{"compound": "NbMoS₃", "space_group": "No. 11", "method": "r²SCAN", "interband ε2 (3 eV)": 11, "interband ε2 (5 eV)": 10}